First-principles data

r²SCAN+rVV10 predicts that Y6AsP2Te3 (C2/m) has a color coordinate L* of 58, an a* (CIELAB colour) of 0.00, a CIE b* of -4 and a CIE 1976 a,b chroma of 4.
r²SCAN gives Ru2NbSi (P4/mmm) a modulus of rigidity of 107 GPa, a modulus of elasticity in tension of 283 GPa, a Poisson ratio (ν) of 0.32, a mass density of 9.59 g/cm3, a bulk modulus of 267 GPa and a universal elastic anisotropy (A_U) of 0.08.